First-principles data

We ran DFT (r2SCAN) on MgPtAl5 in P4/mmm, #123 and found that its average net Bader charge per Mg atom is 1.57 e, its average net Bader charge per Pt atom is -4.51 e and its average net Bader charge per Al atom is 0.59 e. We ran DFT (r2SCAN) on Fr3PdF5 in P4/mbm and found that its average net Bader charge per Fr atom is 0.93 e, its average net Bader charge per Pd atom is 1.03 e and its average net Bader charge per F atom is -0.76 e. We ran DFT (r2SCAN) on CaPd3In2 in P6_3/mmc, #194 and found that its average net Bader charge per Ca atom is 1.41 e, its average net Bader charge per Pd atom is -0.76 e and its average net Bader charge per In atom is 0.44 e. When Cs2CrPu2Se6 in C2/m, #12 is calculated with r2SCAN+rVV10, the average net Bader charge per Cs atom is 0.80 e, the average net Bader charge per Cr atom is 1.29 e, the average net Bader charge per Pu atom is 1.78 e and the average net Bader charge per Se atom is -1.07 e. When LiBr3 in R-3m is calculated with r2SCAN+rVV10, the average net Bader charge per Li atom is 0.91 e and the average net Bader charge per Br atom is -0.30 e. When LaRuIr2Ga4 in R-3m, #166 is calculated with DFT (r2SCAN), the average net Bader charge per La atom is 1.54 e, the average net Bader charge per Ru atom is -0.45 e, the average net Bader charge per Ir atom is -1.31 e and the average net Bader charge per Ga atom is 0.38 e. When La3Ag4Au4 in Immm, #71 is calculated with DFT (r2SCAN), the average net Bader charge per La atom is 1.63 e, the average net Bader charge per Ag atom is -0.27 e and the average net Bader charge per Au atom is -0.95 e. We ran r2SCAN+rVV10 on TlCaZnBr5 in C2/c and found that its average net Bader charge per Tl atom is 0.73 e, its average net Bader charge per Ca atom is 1.56 e, its average net Bader charge per Zn atom is 1.04 e and its average net Bader charge per Br atom is -0.67 e. When RbMn3Sb5 in P6/mmm, #191 is calculated with r2SCAN+rVV10, the average net Bader charge per Rb atom is 0.79 e, the average net Bader charge per Mn atom is 0.38 e and the average net Bader charge per Sb atom is -0.38 e. When RbNaRuO4 in P2_1/m, #11 is calculated with DFT (r2SCAN), the average net Bader charge per Rb atom is 0.89 e, the average net Bader charge per Na atom is 0.89 e, the average net Bader charge per Ru atom is 2.05 e and the average net Bader charge per O atom is -0.96 e. We ran DFT (r2SCAN) on rubidium calcium fluorocarbonate in P-62m, #189 and found that its average net Bader charge per Rb atom is 0.89 e, its average net Bader charge per Ca atom is 1.65 e, its average net Bader charge per C atom is 2.34 e, its average net Bader charge per O atom is -1.34 e and its average net Bader charge per F atom is -0.85 e. When HfRh3Ge2 in P6_3/mmc, #194 is calculated with DFT (r2SCAN), the average net Bader charge per Hf atom is 1.85 e, the average net Bader charge per Rh atom is -0.76 e and the average net Bader charge per Ge atom is 0.22 e. When LaSbTe in Pnma, #62 is calculated with r2SCAN+rVV10, the average net Bader charge per La atom is 1.64 e, the average net Bader charge per Sb atom is -0.51 e and the average net Bader charge per Te atom is -1.13 e. We ran DFT (r2SCAN) on MgZr6Zn2 in C2/m and found that its average net Bader charge per Mg atom is 1.47 e, its average net Bader charge per Zr atom is 0.25 e and its average net Bader charge per Zn atom is -1.50 e. When CoPd2Pt in P4/mmm, #123 is calculated with DFT (r2SCAN), the average net Bader charge per Co atom is 0.47 e, the average net Bader charge per Pd atom is -0.14 e and the average net Bader charge per Pt atom is -0.19 e. We ran DFT (r2SCAN) on HgCrTeO6 in C2/c, #15 and found that its average net Bader charge per Hg atom is 1.21 e, its average net Bader charge per Cr atom is 2.06 e, its average net Bader charge per Te atom is 3.39 e and its average net Bader charge per O atom is -1.11 e.